DFT results

Calculations on Zn₂NF (I-42d) with r2SCAN+rVV10 yield a formation energy of -1.00 eV/atom.